Calculated properties

(100)-oriented Ba₃Ga₁₀GeO₂₀ surface [C2/m, #12], top layer 2 O, then Ba, from the bulk band edges | r²SCAN | IP 5.76 eV
(101)-oriented V₃Cr₂Ga surface [P4/mmm, #123], top layer VCr, then VGa | r²SCAN | site-projected magnetic moment of the outermost Cr atoms 3.07 μ_B | site-projected magnetic moment of the outermost V atoms 2.07 μ_B